Calculated properties

compound & space group & system & theory & remark & result \\
\hline
TaMo$_2$N$_3$ & P-31m, No. 162 & $\mathrm{V_{N}}^{0}$ center, supercell size: 36 atoms & PBEsol & doubtful: the average over energy may be far from the value at the Fermi level itself, and can even change the other way & density of states within about 0.4 eV of the Fermi level 0.403 states/eV per atom \\
Ti$_4$CP$_2$N & P-3m1, No. 164 & $\mathrm{Sb_{P}}$ center, sublattice concentration 1/8 & HSE06 & - & density of states within about 0.4 eV of the Fermi level 0.322 states/eV per atom \\
CaCo$_3$B$_2$ & P6/mmm, No. 191 & - & r2SCAN & - & density of states within about 0.4 eV of the Fermi level 0.373 states/eV per atom \\
Ti$_2$AgAl$_3$ & P3m1, No. 156 & - & HSE06 & - & density of states within about 0.4 eV of the Fermi level 0.468 states/eV per atom \\
211 MAX phase V$_2$AlC & - & $\mathrm{Mo_{Al}}$ center, sublattice concentration 1/8 & r2SCAN+rVV10 & - & density of states within about 0.4 eV of the Fermi level 0.552 states/eV per atom \\
MgSn$_2$ & R32, No. 155 & $\mathrm{V_{Sn}}^{0}$ center (next to 4 Mg and 8 Sn), supercell size: 24 atoms & MS-PBEl & - & density of states within about 0.4 eV of the Fermi level 0.485 states/eV per atom \\
HfZrMoIr & F-43m, No. 216 & - & r2SCAN+SOC & - & density of states within about 0.4 eV of the Fermi level 0.749 states/eV per atom \\
RhPtSi & F-43m & Au substituting for Pt, 1 in 8 & PBEsol & - & density of states within about 0.4 eV of the Fermi level 0.304 states/eV per atom \\
Pt$_2$Si & I4/mmm, No. 139 & $\mathrm{Hf_{Pt}}$ center, sublattice concentration 1/16 & r2SCAN+SOC & - & density of states within about 0.4 eV of the Fermi level 0.391 states/eV per atom \\
Cd4SSeTe2 & Pmmm & - & LDA & - & density of states within about 0.4 eV of the Fermi level 0.374 states/eV per atom \\
ZrTi5N6 & P4/mmm & neutral N interstitial, 48-atom cell & v2-sregTM & - & density of states within about 0.4 eV of the Fermi level 0.394 states/eV per atom \\
ScCoNiGe2 & I-4m2 & neutral C interstitial, 25-atom cell & PBEsol & - & density of states within about 0.4 eV of the Fermi level 0.686 states/eV per atom; spin polarisation near the Fermi level -6.82 %; net spin moment of the cell 4.209 μB; largest spin moment on one atom 0.634 μB \\
Se & Pm-3m & P substituting for Se, 1 in 32 & mTASK & - & density of states within about 0.4 eV of the Fermi level 0.468 states/eV per atom \\
Ca$_2$Ag$_6$Zn & P-3m1, No. 164 & $\mathrm{Ni_{Ag}}$ center, sublattice concentration 1/18 & HSE06 & - & density of states within about 0.4 eV of the Fermi level 0.311 states/eV per atom \\
4H-Ag & - & $\mathrm{Ca_{Ag}}$ center (site 2 of 2), sublattice concentration 1/36 & PBEsol & doubtful & density of states within about 0.4 eV of the Fermi level 0.272 states/eV per atom \\
La$_3$YIn$_4$ & P4/mmm, No. 123 & $\mathrm{In_{La}}^{0}$ center (8-fold site), supercell size: 32 atoms & r2SCAN & - & density of states within about 0.4 eV of the Fermi level 0.685 states/eV per atom \\
TiWP$_2$ & P-3m1, No. 164 & $\mathrm{Mo_{W}}$ center, sublattice concentration 1/9 & r2SCAN & - & density of states within about 0.4 eV of the Fermi level 0.451 states/eV per atom \\
MgRu$_2$Ge$_2$ & P4/mbm, No. 127 & - & PBEsol & - & density of states within about 0.4 eV of the Fermi level 0.378 states/eV per atom \\
Sn5Ge3Si4 & Pm & - & PBEsol & - & density of states within about 0.4 eV of the Fermi level 0.126 states/eV per atom \\
Ba2TaS2Se2 & I4/mmm & neutral S-on-Se antisite, 35-atom cell & r2SCAN+rVV10 & - & density of states within about 0.4 eV of the Fermi level 0.365 states/eV per atom \\
Y4InSe3 & I4/mmm & S substituting for Se (site 2 of 2), 1 in 15 & HSE06 & - & density of states within about 0.4 eV of the Fermi level 0.258 states/eV per atom \\
ScHf$_2$NiCu$_2$Al$_3$ & Amm2, No. 38 & - & MS-B86bl & - & density of states within about 0.4 eV of the Fermi level 0.589 states/eV per atom \\
CuMoO$_4$-III & - & - & optB88-vdW & not the ground state & density of states within about 0.4 eV of the Fermi level 0.345 states/eV per atom; largest spin moment on one atom 0.000 μB \\
Zr3AlC & Cmcm & neutral C vacancy, 30-atom cell & r2SCAN & - & density of states within about 0.4 eV of the Fermi level 0.703 states/eV per atom \\
Ag7AuGa2Sb & Cm & - & LDA & - & density of states within about 0.4 eV of the Fermi level 0.299 states/eV per atom \\
RuPt$_2$CuAl$_2$ & P-4m2, No. 115 & $\mathrm{Cu_{Pt}}^{0}$ center, supercell size: 24 atoms & r2SCAN & - & density of states within about 0.4 eV of the Fermi level 0.621 states/eV per atom \\
Ta2Mo & I4/mmm & neutral Mo vacancy, 27-atom cell & r2SCAN & - & density of states within about 0.4 eV of the Fermi level 0.894 states/eV per atom \\
Ca3Pt2Ga9 & C2/m & neutral Ga vacancy (5-fold site), 28-atom cell & HSE06 & - & density of states within about 0.4 eV of the Fermi level 0.281 states/eV per atom \\
Li$_4$Pt$_3$Si & R32, No. 155 & $\mathrm{Al_{Si}}$ center, sublattice concentration 1/4 & vdW-DF-C09 & - & density of states within about 0.4 eV of the Fermi level 0.254 states/eV per atom \\
Zr$_3$AlC$_2$ MAX phase & - & $\mathrm{Ti_{Zr}}$ center (3-fold site), sublattice concentration 1/24 & HISS & - & density of states within about 0.4 eV of the Fermi level 0.206 states/eV per atom \\
NbRu2Al & Fm-3m & Ag substituting for Al, 1 in 8 & SCAN & - & density of states within about 0.4 eV of the Fermi level 0.363 states/eV per atom \\
BaIrZnIn & R3m, No. 160 & $\mathrm{Cu_{Zn}}$ center, sublattice concentration 1/8 & r2SCAN & - & density of states within about 0.4 eV of the Fermi level 0.556 states/eV per atom \\